Computed values

MgHg3S4 (space group P3m1)
functional: r²SCAN+D4
conduction-band effective mass: 0.07 m_e

monoclinic Hg3Mg3Se4S2 (space group Cm)
functional: PBE+D3(BJ)
conduction-band effective mass: 0.07 m_e